DFT results

interstitial O atom in the vicinity of the a-La₂O₃/a-SiO₂ interface, in a-La₂O₃, 4.4 Å from interface 1, bonded to 2 La + 1 Si for q = +2 and 2 La + 1 Si for q = -2 by HSE06 (remark: one site in one model; includes a wider rearrangement of the stack; the defect moves or rebonds away from this site; its depth differs with its charge; this method missed its lab check) -> U_eff = E(q+1) + E(q−1) − 2E(q) at q = -1 -1.35 eV
Al vacancy near the heterointerface of Al₀.₅Ga₀.₅N grown pseudomorphically on GaN(0001), in Al₀.₅Ga₀.₅N, 3.5 Å from interface 2 (GaN (0001̄), N face, against Al₀.₅Ga₀.₅N), 4 N neighbours by HSE06 (remark: one site in one model; the defect moves or rebonds away from this site; a broken-symmetry spin state; this method missed its lab check) -> U_eff = E(q+1) + E(q−1) − 2E(q) at q = +1 -0.05 eV
near-interface Ge vacancy in GeO₂/Ge(001), Ge side of interface 1, 5.1 Å in, site bound to 4 Ge by HSE06 (remark: one site in one model; not converged with the cell's size; this method missed its lab check) -> U_eff = E(q+1) + E(q−1) − 2E(q) at q = 0 0.54 eV, U_eff = E(q+1) + E(q−1) − 2E(q) at q = -1 0.08 eV, U_eff = E(q+1) + E(q−1) − 2E(q) at q = -2 0.56 eV
In vacancy near the heterointerface of In₀.₅Ga₀.₅As grown pseudomorphically on InP(001), in In₀.₅Ga₀.₅As, 2.2 Å from interface 1, bonded to 4 As atoms by HISS (remark: one site in one model; a nearby site is lower; a lower state of another sort isn't counted; a broken-symmetry spin state; the same calculation in HSE06 missed its lab check) -> U_eff = E(q+1) + E(q−1) − 2E(q) at q = -2 0.06 eV
As vacancy near the HfO₂/Ga-terminated GaAs(001) interface, depth 7.6 Å into GaAs from interface 1 (top cation-terminated GaAs(001)/HfO₂ interface), bonded to 4 Ga by TASK (remark: one site in one model; the defect moves or rebonds away from this site; includes a wider rearrangement of the stack; the same calculation in HSE06 missed its lab check) -> U_eff = E(q+1) + E(q−1) − 2E(q) at q = -2 -0.76 eV
H_i in the interfacial region of Si₄O₅N₂ on Si(001), d = 0.0 Å from interface 1 into a-Si₄O₅N₂, bonding: 1 Si (q = +1), 1 Si (q = -1) by r2SCAN (remark: one site in one model; includes a wider rearrangement of the stack; its rebonding leaves an atom further out short of a bond; not converged with the cell's size; the same calculation in HSE06 missed its lab check) -> U_eff = E(q+1) + E(q−1) − 2E(q) at q = 0 0.29 eV
near-interfacial V_O center in the SiO₂ (amorphous)/β-Ga₂O₃(010) stack, 5.3 Å into β-Ga₂O₃ from interface 1, site bonded to 3 Ga by HSE06 (remark: one site in one model; this method missed its lab check) -> U_eff = E(q+1) + E(q−1) − 2E(q) at q = +1 -0.68 eV
H interstitial near SiO₂/Si(001) with 1.5% biaxial tension, z = 1.2 Å into a-SiO₂ (z = 0 at interface 1), nearest bonded atoms 1 Si at q = +1 and 1 H at q = -1 by TASK (remark: one site in one model; includes a wider rearrangement of the stack; its rebonding leaves an atom further out short of a bond; the defect moves or rebonds away from this site; the H stays a proton, with its electrons on the stack's own atoms; not converged with the cell's size; its depth differs with its charge; the same calculation in HSE06 missed its lab check) -> U_eff = E(q+1) + E(q−1) − 2E(q) at q = 0 -1.35 eV
N on O's site near the interface of SiO2 on the polar faces of 4H-SiC, 0.9 Å into the amorphous SiO2 from interface 1, the Si face, (0001), of 4H-SiC against SiO2, at a site bonded to 2 Si by TASK (remark: one site in one model; its rebonding leaves an atom further out short of a bond; not converged with the cell's size; the same calculation in HSE06 missed its lab check) -> U_eff = E(q+1) + E(q−1) − 2E(q) at q = +1 -0.19 eV
H interstitial defect near the Al₂SiO₅–GaN(0001) interface, 2.4 Å into the GaN from interface 2, the N face, (000-1), of GaN against Al2SiO5, bonded to 1 Ga + 1 N at charge +1, bonded to 2 Ga at charge -1 by r2SCAN (remark: one site in one model; the same calculation in HSE06 missed its lab check) -> U_eff = E(q+1) + E(q−1) − 2E(q) at q = 0 -2.52 eV
interstitial-type H defect near the interface of an orthorhombic HfO₂(100) layer on non-crystalline SiO₂, within amorphous SiO₂, 1.5 Å off interface 2, attached to 1 O in charge state q = +1, to 1 Hf and 1 Si in charge state q = -1 by r2SCAN (remark: one site in one model; the H stays a proton, with its electrons on the stack's own atoms; its depth differs with its charge; the same calculation in HSE06 missed its lab check) -> U_eff = E(q+1) + E(q−1) − 2E(q) at q = 0 -3.41 eV
V_Ge near the interface of HfO₂ over SiO₂ on Si₀.₇₅Ge₀.₂₅(001) biaxially strained to Si, 4.5 Å from interface 4 toward the Si₀.₇₅Ge₀.₂₅ bulk, bottom (001) Si₀.₇₅Ge₀.₂₅/SiO₂ boundary, bonds to 1 Ge + 3 Si by TASK (remark: one site in one model; a nearby site is lower; a lower state of another sort isn't counted; not converged with the cell's size; the same calculation in HSE06 missed its lab check) -> U_eff = E(q+1) + E(q−1) − 2E(q) at q = +1 0.45 eV, U_eff = E(q+1) + E(q−1) − 2E(q) at q = 0 0.42 eV, U_eff = E(q+1) + E(q−1) − 2E(q) at q = -1 0.12 eV
interstitial O atom in the vicinity of the a-HfO₂/a-In₃GaZn₂O₈ interface, within amorphous In₃GaZn₂O₈, 5.4 Å off interface 2, attached to 2 O in charge state q = +2, to 2 In and 1 Zn in charge state q = -2 by r2SCAN (remark: one site in one model; includes a wider rearrangement of the stack; the defect moves or rebonds away from this site; not converged with the cell's size; its depth differs with its charge; the same calculation in HSE06 missed its lab check) -> U_eff = E(q+1) + E(q−1) − 2E(q) at q = 0 0.55 eV, U_eff = E(q+1) + E(q−1) − 2E(q) at q = -1 0.08 eV
substitutional Ga on the As site near the interface of Al₂O₃ on In₀.₅Ga₀.₅As(110), 0.7 Å into the In0.5Ga0.5As from interface 1, the upper (110) face of In0.5Ga0.5As against Al2O3, at a site bonded to 1 Al + 2 Ga + 1 In by TASK (remark: one site in one model; includes a wider rearrangement of the stack; the same calculation in HSE06 missed its lab check) -> U_eff = E(q+1) + E(q−1) − 2E(q) at q = +1 0.23 eV
substitutional N on an O site near the amorphous HfO₂/amorphous InGaZn₄O₇ interface, a-InGaZn₄O₇ side, 6.5 Å from interface 2, local coordination 1 Ga + 1 In + 2 Zn by HISS (remark: one site in one model; includes a wider rearrangement of the stack; not converged with the cell's size; the same calculation in HSE06 missed its lab check) -> U_eff = E(q+1) + E(q−1) − 2E(q) at q = +1 -0.25 eV, U_eff = E(q+1) + E(q−1) − 2E(q) at q = 0 -0.30 eV
Ga_Si near the SiO₂/GaN polar-face interfaces, a-SiO₂/GaN(0001̄) N-face, interface 2, 1.3 Å into the a-SiO₂, site bonded to 1 N and 3 O by r2SCAN (remark: one site in one model; involves a charge at which the stack's own anions bond to each other; the same calculation in HSE06 missed its lab check) -> U_eff = E(q+1) + E(q−1) − 2E(q) at q = 0 -0.55 eV